Q: What does ωB97X-D3(BJ) give for the transition state of the gas-phase abstraction TiCl4 + SiCl3 → TiCl3 + SiCl4 (doublet path)?
A: The Ti-Cl distance (breaking bond) is 2.27 Å, the Ti-Cl Mayer bond order (breaking bond) is 0.87, the Si-Cl distance (forming bond) is 2.53 Å and the Si-Cl Mayer bond order (forming bond) is 0.42.